First-principles data

La3SO3 (R-3), point defect Cu_i⁰, 28-atom simulation cell, with respect to the elemental phases by DFT-LDA (remark: doubtful: it includes the strain energy of another functional's geometry) => formation energy 0.66 eV